DFT results

TaAu5(110) surface in C2/m, no. 12, film thickness 11.1 Å | r2SCAN | work function φ 4.97 eV
Sc5Rh4Sn in P4/mmm, no. 123 | PET-OMAD-S (machine-learned potential) | formation energy from the elements -0.93 eV per atom